| Crystal | Space group | Method | Result |
|---|---|---|---|
| Rb3GdV2O8 | P-3m1 | r2SCAN | paramagnetic Curie–Weiss temperature -1.5 K |
| Ca2Ir3Al | R-3m | r2SCAN | number of electrons in occupied 5d states per Ir atom 8.3; Ir 5d-band center vs. E_F (occupied states) -2.43 eV; number of electrons in occupied 3p states per Al atom 2.4; Al 3p-band center vs. E_F (occupied states) -3.39 eV |
| Mg5AgAu4 | P4/mmm | r2SCAN | atomic volume 17.6 Å3/atom |
| CaAu6Sb2 | C2/m | r2SCAN | ratio of absorption cross-section to particle volume for a small sphere suspended in water at wavelengths of 400 to 700 nm 16 μm²/μm³; ratio of absorption cross-section to particle volume for a small sphere suspended in water at wavelengths of 700 to 1350 nm 4.6 μm²/μm³ |
| Li3Ra2TaN4 | C2/c | r2SCAN | shortest Ta–N bond length 1.96 angstrom; shortest Li–N bond length 2.00 angstrom; shortest Ra–N bond length 2.88 angstrom |
| CuCdVO4 | Cmcm | r2SCAN shifted to the HSE06 gap | refractive index n along [100] at λ = 589 nm 2.26; refractive index n_b at 589 nm 2.41; index of refraction for c-polarized light (589 nm) 2.93 |
| BaCdP2O7 (barium cadmium pyrophosphate) | P-1 | r2SCAN | elastic constant C24 -3.3 GPa; elastic constant C25 8.5 GPa; elastic constant C26 -4.7 GPa; elastic constant C34 -4.8 GPa; elastic constant C35 -12.8 GPa; elastic constant C36 -5.2 GPa |
| Ba3Pd2ThO9 | P-3m1 | r2SCAN | in-plane electron effective mass m*_ab 0.35 mₑ; c-axis electron effective mass 0.41 mₑ |
| CsAgAl2Cl8 | P-3 | HSE06 | theoretical energy gap 5.38 eV |
| Hf4Ru3Ir | I4/mmm | r2SCAN | avg. Im ε_inter for λ from 800 to 2500 nm 26 |
| Pb5SeS4 | I4/mmm | r2SCAN+rVV10 | ΔE_f -0.66 eV/atom |
| MgTi4O8 | F-43m | HSE06 | theoretical minimum direct band gap 1.40 eV |
| C4H6Cl4N2Te | P-1 | r2SCAN+rVV10 | elastic constant C24 0.0 GPa; elastic constant C25 0.9 GPa; elastic constant C26 0.8 GPa; elastic constant C34 -2.3 GPa; elastic constant C35 -0.6 GPa; elastic constant C36 -0.9 GPa |
| K2PmBiSe4 | P2/m | r2SCAN+rVV10 shifted to the HSE06 gap | long-wavelength limit of the optical refractive index n_∞ 2.61; high-frequency dielectric constant ε_∞ 6.80; n(589 nm) 2.89; Δn (long-wavelength limit) 0.236; Δn at 589 nm 0.377; lowest photon energy with direct absorption coefficient α_dir ≥ 1 μm⁻¹ 2.73 eV |
| Fr2MnFe(CN)6 | Fm-3m | r2SCAN | energy separation between the spin-up and spin-down valence band maxima 0.78 eV; onset of opposite-spin states above the bottom of the conduction band 0.88 eV |
| Ni5Pd7 | C2/m | r2SCAN | ΔE_f 0.01 eV/atom |
| GeSi64 | P-43m | r2SCAN | average Bader charge of Ge 0.14 e; average Bader charge of Si 0.00 e |
| MoGa2 | Cmcm | r2SCAN | Drude plasma energy ħΩ_p 2.30 eV; √⟨v_F²⟩ 3.31 ×10⁵ m/s; figure of merit ρ_0λ 33.6 ×10⁻¹⁶ Ω m²; smallest principal plasma frequency 2.08 eV; largest intraband plasma frequency 2.63 eV; ρ × λ (best axis) 24.8 ×10⁻¹⁶ Ω m² |
| Sr3Cu2Ga7 | R-3m | r2SCAN | avg. Bader vol. (Sr) 19.0 Å³; avg. Bader vol. (Cu) 16.2 Å³; avg. Bader vol. (Ga) 21.7 Å³ |
| Sr2CuGe2 | C2/m | r2SCAN | unscreened free-carrier plasma energy ħω_p 2.47 eV; minimum unscreened ħω_p over polarizations 1.58 eV; lowest plasmon energy 12.22 eV; total solar absorptance of an opaque surface 57 %; luminous transmittance T_lum for a 10 nm thin film 33 %; spectral extent of optical hyperbolicity 0.24 eV |
| La6AlSi2 | Immm | r2SCAN | bulk modulus K 42 GPa |
| TaRhCu2 | I-4m2 | r2SCAN | DOS at E_F 0.51 per eV per atom |
| K2Co(CO3)2·4H2O | P2_1/c | r2SCAN+U+rVV10 | elastic constant C46 -1.0 GPa |
| FeNi6Cu | P4/mmm | r2SCAN | Drude plasma energy ħΩ_p 6.12 eV; √⟨v_F²⟩ 4.58 ×10⁵ m/s; figure of merit ρ_0λ 8.12 ×10⁻¹⁶ Ω m²; smallest principal plasma frequency 6.09 eV; largest intraband plasma frequency 6.13 eV; ρ × λ (best axis) 7.83 ×10⁻¹⁶ Ω m² |